Task: estimate the GGA-PBE result for the point defect As_Te in KLiTe [P4/nmm] (doped at 1 in 8, biaxially strained by -1% in the (001) plane).
Answer: net spin magnetisation per cell 1 μB and maximum site-projected spin moment 0.220 μB

Task: estimate the r²SCAN result for the point defect K_Ba in BaSrTiSnO₆ [F-43m] (1 out of 4) (remark: doubtful: it includes the strain energy of another functional's geometry).
Answer: substitution energy 4.7 eV

Q: What does GGA-PBEsol give for ordered Sn₀.₇₅Ge₀.₂₅O₂ [C222]?
A: The highest Gamma-point phonon wavenumber of the calculated cell is 786.8 cm-1 and the formation energy referenced to the I41/amd phases of SnO₂ and GeO₂ is 29.66 meV per atom.

Task: estimate the MS2 result for the neutral point defect Va_Ge (site 6 of 6) in Ge₃C [P3m1] (Ge-rich limit, 32-atom supercell) (remark: doubtful: it includes the strain energy of another functional's geometry).
Answer: formation energy -0.1 eV

Q: What does DFT-LDA give for La4Mn7CoGe4 [R3m]?
A: The magnetic moment is 0.2 Bohr magnetons per atom.

Task: estimate the GGA-PBE result for ordered Sc₀.₅In₀.₅N [R-3m] (remark: doubtful: it includes the strain energy of another functional's geometry).
Answer: formation energy -0.8 eV per atom

In the lab, SiO2 (amorphous) shows a mean surface energy of 0.259 J/m² (296 K, heat of solution).
Task: estimate the GGA-PBE result for the (110) surface of stishovite (silica) (9.0 Å thick layer).
Answer: surface energy σ 1.2 J/m^2

Task: estimate the DFT-LDA result for TiGaSb (100) [Fdd2] (3.9 Å thick layer).
Answer: near-Fermi-level density of states (DOS, window half-width ≈ 0.2 eV) 0.645 states/eV per atom

Task: estimate the DFT-LDA result for ordered Sn₀.₅Ge₀.₅ [Fmmm].
Answer: formation energy 0.1 eV per atom

Q: What does HSE06@PBE give for Ge₄SSeTe₂ (010) [Cm] (10.0 Å thick layer)?
A: The VBM depth below vacuum is 4.9 eV.

Q: What does GGA-PBEsol give for In2GaAs2Sb [Imm2]?
A: The unit-cell edge length a is 4.290 angstrom, the b-axis length is 4.313 angstrom, the length of lattice vector c is 18.33 angstrom, the density ρ is 5.592 g/cm^3, the ⟨d_NN⟩ is 2.599 angstrom and the mean interatomic distance between gallium and its 4 nearest neighbouring atoms is 2.581 angstrom.

Experimentally, Pt (Fm-3m) has a plasma energy of 5.1 eV.
Task: estimate the GGA-PBE result for Pt [Fm-3m].
Answer: intraband plasma frequency ω_p (isotropic average) 8.479 eV and ⟨ρλ⟩ (orientational average) 3.598 10⁻¹⁶ Ω m²

Task: estimate the PBE0@PBE result for the (110) surface of chalcopyrite AgGaS2 [I-42d] (12.0 Å film).
Answer: VBM depth below vacuum 7.2 eV

Q: What does GGA-PBE give for the neutral point defect Va_O (site 4 of 4) in ordered Hf₀.₅Ti₀.₅O₂ [P2₁] (24 atoms per supercell)?
A: The average nearest-neighbor outward relaxation at the defect site is 0.097 angstrom and the maximum displacement of a host atom from its unrelaxed position is 0.208 angstrom.

Q: What does PET-OMat-S (machine-learned potential) give for the neutral point defect Va_C (5-fold site) in Ti₄C₃ [C2/m] (+3% biaxial (10-10) strain, 28-atom supercell, Ti-rich conditions)?
A: The formation energy is 0.9 eV.

Task: estimate the DFT-LDA result for zirconium tetrabromide [P2/c].
Answer: calculated band gap 2.7 eV